Calculated properties

r²SCAN gives interstitial N in diamond cubic Si in Fd-3m (charge +1) (remark: rough, as an atom is too loosely held to be harmonic) an on-site force constant of N along the softest direction of 3.5 eV/Å², an on-site force constant of N along the intermediate principal axis of 26.8 eV/Å² and an on-site IFC of N (stiffest axis) of 30.0 eV/Å².
r²SCAN gives interstitial N in 4H-SiC in P63mc (4H polytype, neutral, 1 unpaired electron) an on-site force constant of N along the softest direction of 5.3 eV/Å², an on-site force constant of N along the intermediate principal axis of 45.5 eV/Å² and an on-site IFC of N (stiffest axis) of 51.7 eV/Å².